r2SCAN+rVV10 run on GaN(0001) with 75% of the surface Ga atoms terminated by NH2 and 25% by NH3, after adsorption of 3.8 HF/nm², 1.05 nm² surface cell (remark: the polar slab has an unscreened field) finished: shift of the vacuum level from the unmodified surface (against the potential deep in the slab) = 0.24 eV
RPBE//r2SCAN+rVV10 run on H-covered 4H-SiC(11-20) (bare starting surface, 11.2 H nm⁻²), 1.07 nm² surface cell (remark: r2SCAN+rVV10 missed its lab check on level shifts) finished: shift of the vacuum level from the unmodified surface (against the potential deep in the slab) = -0.74 eV